Calculated properties

| Compound | Symmetry | Method | Computed Kane energy of the transition across the least direct gap [eV] |
|---|---|---|---|
| orthorhombic UO2Br2 | Cmmm, #65 | r2SCAN+D4 | 0.00 |